DFT results

compound, symmetry, system, functional, remark, result, experiment
Mo8Ru(110) surface, No. 139, 6.6 Å film, WC, -, theoretical bandgap energy 0.0 eV, -
Au3Cu2In, Cmmm, "(010) surface, 19.4 Å film", HSE06 hybrid DFT, doubtful: it includes the strain energy of another functional's geometry, surface energy σ 0.8 J m-2, -
ZrTiTa2N4, No. 25, "neutral nitrogen vacancy (next to 3 Ta, 1 Ti and 2 Zr), 32-atom cell", DFT (PBEsol), -, density of states N(E) averaged over approximately E_F ± 0.4 eV 0.370 states/eV per atom, -
NiSe, No. 166, -, r2SCAN+D3(BJ), -, a-axis lattice constant 3.666 Å; c-axis lattice parameter 18.14 Å; D_calc 6.496 g/cm³; mean nearest-neighbour distance 2.299 Å; mean interlayer distance 6.047 Å, NiSe (phase not stated): density 7.2 g/cm³ (300 K)